Computed values

adsorbed Mo monomer at a type-B step (triangular microfacet) on Ti(0001); PBEsol (remark: the adatom is metastable, as it's lower once it enters or rearranges the surface; the program warned about an electronic state); distance to the nearest Ti atom at the step's foot: 2.34 angstrom; Hirshfeld spin moment, absolute value, at the step's foot: 0.00 μ_B